Computed values

Q: What does LAK ΔSCF on r²SCAN geometries give for a Zn atom (with a share of the trapped electrons; neighbours O at 1.92, 2.08 and 2.19 Å; nearest metal Ga at 2.41 Å; 2.47 Å from the defect) at interstitial H (charge -1; as a hydroxyl; nearest metals Zn at 2.5 Å, Zn at 2.6 Å, In at 2.6 Å, In at 2.8 Å and Ga at 2.9 Å) in am-InGaZnO$_{4}$ (remark: not checked against measurements; a learned potential made the glass; metals trap two of the electrons, and in HSE06 such forms are almost never as stable as charge +1; includes a lasting rearrangement of the glass; without the cell's charged background, about 0.2 eV higher per unit of positive charge)?
A: The Zn 2p binding energy relative to the average for zinc in the defect-free film is -0.03 eV.